1. amorphous InGaZnO4, Ga atom (bonded to 4 O; 3.04 Å from the defect) at an O vacancy holding two H (charge 0; as two H on metals; the missing O was bonded to 1 Ga and 3 Zn; nearest metals Zn at 1.7 Å, Zn at 1.9 Å, Zn at 2.5 Å, Ga at 3.1 Å and In at 3.4 Å): HSE06 on r²SCAN geometries (remark: such values missed their lab check; a learned potential made the glass; the sign means little, as η is near 1) gallium-71 quadrupolar coupling C_Q -18.8 MHz